V3BaO8 (C2/m, no. 12), +1% biaxial strain in the (001) plane by BEEF-vdW → spin polarisation of the electronic states near the Fermi level 90.75 %, maximum local spin moment 0.863 μB
AgPt6Zr (P4/mmm, no. 123), +2.4% biaxial strain in the (001) plane by MS-PBEl → volume per atom 16 Å^3/atom
TiMo5Nb6 (Immm, no. 71) by DFT-r2SCAN → calculated band gap 0.0 eV
Zr5Ge3 (P6_3/mcm, no. 193), +2% biaxial strain in the (0001) plane by DFT-r2SCAN → mean density of states in a window of roughly ±0.4 eV centred on E_F 0.490 states/eV per atom, strain energy 15.16 meV atom⁻¹, average in-plane normal stress (+ tensile, − compressive) 5.982 GPa
PbLiBr3 (Pm-3m, no. 221) by DFT-HSE06 → calculated band gap 2.1 eV
Al4In2As3P3 (P3m1, no. 156) by optPBE-vdW → electron band mass 0.35 m₀
pyrite-type lithium superoxide, at 10 GPa by r²SCAN-L → mean density of states in a window of roughly ±0.4 eV centred on E_F 1.124 states/eV per atom
Ni2MgO4 (Cmcm, no. 63) by DFT-HSE06 → net magnetization 0.3 μ_B/atom